Simulation summary

Task: estimate the Boltzmann equation in r2SCAN+U result for 2H-YCuO₂ (space group P6₃/mmc) (temperature: 300).
Answer: mean lattice thermal conductivity at 300 K by the Boltzmann equation in r2SCAN+U 23.86 W/(m K), lattice thermal conductivity in r2SCAN+U at 300 K in the worst direction 20.75 W/(m K), ratio of the lattice thermal conductivity in r2SCAN+U at 300 K in the best direction to that in the worst 1.4, mean width of the phonons, as a share of their frequency, in r2SCAN+U at 300 K 1.6 % and share of the lattice thermal conductivity that is tunnelling between modes at 300 K by the Boltzmann equation in r2SCAN+U 0.60 %

Q: What does Boltzmann equation in r2SCAN+U give for ZnNi₂O₄ (space group I4₁/a) (temperature: 300) (remark: without scattering by spins)?
A: The mean lattice thermal conductivity at 300 K by the Boltzmann equation in r2SCAN+U is 21.62 W/(m K), the lattice thermal conductivity in its worst direction at 300 K by the Boltzmann equation in r2SCAN+U is 20.77 W/(m K) and the ratio of the best direction's lattice thermal conductivity to the worst's at 300 K by the Boltzmann equation in r2SCAN+U is 1.12.

Task: estimate the Boltzmann equation in r2SCAN+U result for Mg₂Ni₃O₆ (space group C2) (temperature: 300) (remark: without scattering by spins).
Answer: mean lattice thermal conductivity at 300 K by the Boltzmann equation in r2SCAN+U 4.22 W/(m K), lattice thermal conductivity in its worst direction at 300 K by the Boltzmann equation in r2SCAN+U 3.40 W/(m K) and ratio of the best direction's lattice thermal conductivity to the worst's at 300 K by the Boltzmann equation in r2SCAN+U 1.37

Q: What does Boltzmann equation in r2SCAN+U give for Bi₃Ni₂TaO₉ (space group P3c1) (temperature: 300) (remark: without scattering by spins)?
A: The mean lattice thermal conductivity at 300 K by the Boltzmann equation in r2SCAN+U is 1.32 W/(m K), the lattice thermal conductivity in its worst direction at 300 K by the Boltzmann equation in r2SCAN+U is 1.31 W/(m K) and the ratio of the best direction's lattice thermal conductivity to the worst's at 300 K by the Boltzmann equation in r2SCAN+U is 1.02.